| Formula | Case | Theory | Remark | Result |
|---|---|---|---|---|
| the gas-phase dissociative ionization e⁻ + PtMe2(PMe3) → PtMe(PMe3) + CH3⁺ + 2 e⁻ | - | B2GP-PLYP-D3(BJ)//ωB97X-D3(BJ) | not checked against measurements | thermochemical threshold energy at 0 K 12.35 eV |
| LaAlO$_{3}$ glass | one Ar atom, at one cell's bottleneck, in a ring of 4 Al, 2 La and 6 O atoms, centred 1.13 Å from the nearest atom of the undisturbed glass, closest contact Ar to O 2.59 Å | rev-vdW-DF2 on r²SCAN+rVV10 geometries | not checked against measurements; a learned potential made the glass; bonds of the glass change; counted from a lower form of the glass; a structure isn't fully relaxed | barrier to diffusion (highest point of the easiest path through the glass, relative to the lowest site) 2.77 eV |